| formula | symmetry | case | theory | remark | isotropic hyperfine parameter a(¹¹¹Cd) [MHz] | b(¹¹¹Cd) [A∥ = a + 2b] [MHz] |
|---|---|---|---|---|---|---|
| wurtzite GaN | P63mc | Cd on Ga's site next to Zn on Ga's site, charge 0, spin 1, about C1 symmetry, nucleus: Cd with 4 N at 2.12 to 2.23 Å, part of the defect, 2.17 Å from the atom with the most spin | HSE06 | the isotropic part lacks core polarization | 397 | 20.1 |